Crystal	Method	Result
P6₃/mmc K₃As(0001)/P4₂/mnm SnO₂(101) heterojunction	r2SCAN+rVV10 with HSE06 band edges	valence-band offset (K₃As minus SnO₂) 3.01 eV; conduction-band offset (K₃As minus SnO₂) 0.886 eV
Pbam Ca₂SnO₄(010)/I4/mmm Ba₂ZnN₂(110) heterojunction	r2SCAN+rVV10 with HSE06 band edges	valence-band offset (Ca₂SnO₄ minus Ba₂ZnN₂) -2.39 eV; conduction-band offset (Ca₂SnO₄ minus Ba₂ZnN₂) 0.900 eV
P3̄m1 SnS₂(0001)/R3̄ MgPSe₃(0001) heterojunction	r2SCAN+rVV10 with HSE06 band edges	valence-band offset (SnS₂ minus MgPSe₃) -0.651 eV; conduction-band offset (SnS₂ minus MgPSe₃) -1.37 eV
F4̄3m ZnSe(110)/Pm3̄m SrTiO₃(110) heterojunction, lattice match 4	r2SCAN+rVV10 with HSE06 band edges	valence-band offset (ZnSe minus SrTiO₃) 2.06 eV; conduction-band offset (ZnSe minus SrTiO₃) 1.07 eV
Pnnm RuSb₂(010)/I4/mmm Bi₂O₂Se(101) heterojunction	r2SCAN+rVV10 with HSE06 band edges	valence-band offset (RuSb₂ minus Bi₂O₂Se) 0.902 eV; conduction-band offset (RuSb₂ minus Bi₂O₂Se) 0.476 eV
R3̄m KLaTe₂(101̄4)/Fm3̄m MgO(100) heterojunction	r2SCAN+rVV10 with HSE06 band edges	valence-band offset (KLaTe₂ minus MgO) 2.22 eV; conduction-band offset (KLaTe₂ minus MgO) -2.52 eV
P3₁21 Se(101̄0)/F4̄3m GaAs(110) heterojunction	r2SCAN+rVV10 with HSE06 band edges	valence-band offset (Se minus GaAs) -0.233 eV; conduction-band offset (Se minus GaAs) 0.0366 eV
P4̄m2 Si₃Ge(112) [diamond structure (110)]/Cc Cu₂SnS₃(010) heterojunction	r2SCAN+rVV10 with HSE06 band edges	valence-band offset (Si₃Ge minus Cu₂SnS₃) 0.197 eV; conduction-band offset (Si₃Ge minus Cu₂SnS₃) 0.420 eV
I4̄2d AgAlTe₂(101)/I4₁/amd BaCu₂O₂(101) heterojunction	r2SCAN+rVV10 with HSE06 band edges	valence-band offset (AgAlTe₂ minus BaCu₂O₂) -0.265 eV; conduction-band offset (AgAlTe₂ minus BaCu₂O₂) -0.887 eV
Fd3̄m Co₃O₄(110)/F4̄3m GaAs(110) heterojunction	r2SCAN+rVV10 with HSE06 band edges	valence-band offset (Co₃O₄ minus GaAs) -1.70 eV; conduction-band offset (Co₃O₄ minus GaAs) 0.193 eV
I4/mmm Ba₂ZrO₄(001)/Fm3̄m MgO(100) heterojunction	r2SCAN+rVV10 with HSE06 band edges	valence-band offset (Ba₂ZrO₄ minus MgO) -0.113 eV; conduction-band offset (Ba₂ZrO₄ minus MgO) -2.20 eV
Pnma SrZnO₂(001)/P6₃mc ZnO(112̄0) heterojunction, lattice match 3	r2SCAN+rVV10 with HSE06 band edges	valence-band offset (SrZnO₂ minus ZnO) -0.285 eV; conduction-band offset (SrZnO₂ minus ZnO) 1.05 eV
Fm3̄m LaN(100)/Fm3̄m MgSe(100) heterojunction	r2SCAN+rVV10 with HSE06 band edges	valence-band offset (LaN minus MgSe) -0.620 eV; conduction-band offset (LaN minus MgSe) -2.51 eV
Pnma La₂TiO₅(001)/I4̄2d CuGaS₂(110) heterojunction	r2SCAN+rVV10 with HSE06 band edges	valence-band offset (La₂TiO₅ minus CuGaS₂) -2.49 eV; conduction-band offset (La₂TiO₅ minus CuGaS₂) 0.418 eV
R-3c Al2O3(0001) on R-3m Sb2Te3(0001)	r2SCAN+rVV10 with HSE06 band edges	valence-band offset (Al₂O₃ minus Sb₂Te₃) -2.83 eV; conduction-band offset (Al₂O₃ minus Sb₂Te₃) 5.15 eV
P31c Si₃N₄(101̄0)/Pnma YScO₃(001) heterojunction	r2SCAN+rVV10 with HSE06 band edges	valence-band offset (Si₃N₄ minus YScO₃) 1.83 eV; conduction-band offset (Si₃N₄ minus YScO₃) 1.67 eV
P6₃/mmc YSF(101̄0)/Pm3̄m SrTiO₃(110) heterojunction	r2SCAN+rVV10 with HSE06 band edges	valence-band offset (YSF minus SrTiO₃) 1.91 eV; conduction-band offset (YSF minus SrTiO₃) 2.10 eV
R3̄m NaTlO₂(101̄4)/P4₂/mnm SnO₂(110) heterojunction, lattice match 2	r2SCAN+rVV10 with HSE06 band edges	valence-band offset (NaTlO₂ minus SnO₂) 0.517 eV; conduction-band offset (NaTlO₂ minus SnO₂) -0.509 eV
Fm-3m GeTe(100) on I-42m Cu2HgSiTe4(001)	r2SCAN+rVV10 with HSE06 band edges	valence-band offset (GeTe minus Cu₂HgSiTe₄) 0.315 eV; conduction-band offset (GeTe minus Cu₂HgSiTe₄) -0.0973 eV
I4̄m2 KGa₃(112)/I4/mmm Sr₂TiO₄(001) heterojunction	r2SCAN+rVV10 with HSE06 band edges	valence-band offset (KGa₃ minus Sr₂TiO₄) 2.99 eV; conduction-band offset (KGa₃ minus Sr₂TiO₄) -0.0277 eV
Pna2₁ MgGeN₂(010)/P4₂/mbc SeO₂(100) heterojunction	r2SCAN+rVV10 with HSE06 band edges	valence-band offset (MgGeN₂ minus SeO₂) 1.97 eV; conduction-band offset (MgGeN₂ minus SeO₂) 1.12 eV
F4̄3m GaP(110)/Fm3̄m LiF(100) heterojunction, lattice match 2	r2SCAN+rVV10 with HSE06 band edges	valence-band offset (GaP minus LiF) 4.87 eV; conduction-band offset (GaP minus LiF) -4.77 eV
Fm-3m Na2S(111) on R-3c Al2O3(0001)	r2SCAN+rVV10 with HSE06 band edges	valence-band offset (Na₂S minus Al₂O₃) 0.157 eV; conduction-band offset (Na₂S minus Al₂O₃) -4.45 eV
Fm3̄m SrTe(100)/P6₃mc CdS(101̄0) heterojunction	r2SCAN+rVV10 with HSE06 band edges	valence-band offset (SrTe minus CdS) 0.673 eV; conduction-band offset (SrTe minus CdS) 0.679 eV